First-principles data

When LiLaAg2 in #123 (-1.6% uniaxial strain along [110]) is calculated with PBE, the volume is 23.8 Å³/atom.

When Si3C in #160 (-2% uniaxial strain along [0001]) is calculated with PET-OMAD-S (machine-learned potential), the volume is 14.5 Å³/atom.

We ran LDA on cubic NaTaO3 (+1.5% shear strain between [110] and [001]) (remark: doubtful) and found that its m_h* (harmonic average over directions) is 1.579 m_e.

We ran PET-OMAD-S (machine-learned potential) on a freestanding sheet of P2Se3 (-1% uniaxial strain in its plane, at right angles to a shortest lattice vector) and found that its strain energy is 0.485 meV per atom and its in-plane uniaxial stress (+ tensile, − compressive) is -0.299 N/m.

When hexagonal Laves phase HfFe2 (+2.25% uniaxial strain along [0001]) is calculated with PET-OMat-S (machine-learned potential), the strain energy is 3.880 meV per atom and the uniaxial stress σ (positive in tension) is 4.002 GPa.

We ran rVV10 on Ge2Au2Te5 in P-3m1 (P-3m1 order with 14% unlike pairs) and found that its E_form is -0.06 eV/atom.

When Ge2SiC in #156 (at 0.5 GPa) is calculated with LDA, the average DOS within approximately ±0.2 eV of the Fermi level is 0.412 states/eV per atom and the mean Fermi velocity ⟨v_F⟩ is 6.528 10⁵ m/s.

When Hf2ZrO6 in #164 is calculated with PBEsol, the volume is 10.7 Å³/atom.

When WMoS4 in P-6m2 is calculated with GFN1-xTB (tight binding) (remark: doubtful: it relaxed to a cell whose proportions differ from the given one's by over 8%), the volume is 17.3 Å³/atom.

We ran PBEsol+SOC on monoclinic Nb6C5 (remark: doubtful: it includes the strain energy of another functional's geometry) and found that its E_form is -0.71 eV/atom.

We ran PBEsol on YInN2 in R-3m (at 1.5 GPa) and found that its relative volume change is -0.845 %.

When cubic perovskite SrFeO3 in #221 (spins alternating (111) planes) is calculated with PBEsol, the average DOS within approximately ±0.4 eV of the Fermi level is 0.383 states/eV per atom, the highest spin moment of any atom is 2.719 μ_B and the energy relative to the ferromagnetically initialized state is 291.1 meV per Fe atom. Experiment gives SrFeO3 (perovskite, Pm-3m) an ordered moment of 2.7 μB (for Fe, 77 K, helical spin structure).